Computed values

[r²SCAN] zinc-blende gallium monoarsenide, oxygen at an interstitial site, charge 0, C1 symmetry: bond length O-As (at the defect, 64-site cell, one k-point) = 1.760 Å, net spin moment = 0 μB